| crystal | symmetry | functional | result |
|---|---|---|---|
| ScTiCu4 | P4/mmm | DFT-r2SCAN | ΔEf -0.18 eV/atom |
| F–Si(O)(O)–O–Si–CH3 dimers at +0.5% strain | - | VASP (PBE, initial state) | O(1s) core-electron binding energy shift -0.34 eV; ΔBE(Si 2p, right atom) 0.36 eV |